Compound & Case & Method & Remark & Result \\
\hline
CH$_{3}$CCCCH adsorbate on Mo(110) & - & rev-vdW-DF2 & this method missed its lab check & ΔE$_{ads}$ (negative for stable adsorption) -5.64 eV; E$_{f}$ (vs. CH$_{4}$(g), H$_{2}$(g)) 3.50 eV \\
the gas-phase reaction Hacac → CH3C(O)CHCCH2 + H2O & Hacac: acetylacetone (enol) & PBE0-D3(BJ) & the same calculation in ωB97M-V missed its lab check on main-group barriers & activation enthalpy at 298 K (one step) 373.5 kJ mol⁻¹; Eyring activation entropy at 298 K and 1 bar (single step) -2 J/(mol K) \\
OSG network (SiCOH) of composition Si$_{27}$C$_{18}$O$_{45}$H$_{54}$ with 1.5 silicon atoms per CH3 group & one N2 molecule, at one cell's bottleneck, centred 2 Å from the nearest atom of the undisturbed glass, closest contact N to H 2.61 Å & transition-state theory on r2SCAN+rVV10 & not checked against measurements; the glass is a bond-switching model; the top is approximate, as no saddle converged; uncertain by an order of magnitude or more; a real film may be far more permeable & log₁₀[P/(mol m⁻¹ s⁻¹ Pa⁻¹)] (that cell, dilute gas, 25 °C) -15.1; log₁₀[P/(mol m⁻¹ s⁻¹ Pa⁻¹)] (that cell, dilute gas, 200 °C) -14.6; log₁₀[P/(mol m⁻¹ s⁻¹ Pa⁻¹)] (that cell, dilute gas, 400 °C) -14.3 \\
gas-phase reaction SiCl3(NHiPr) → SiCl3 + NHiPr & - & r2SCAN-D4//PBE0-D3(BJ) & not checked against measurements & bond dissociation enthalpy at 298 K 405.2 kJ mol⁻¹ \\